1. Ba8Bi5S (I-4): r2SCAN+rVV10 formation energy -1.34 eV per atom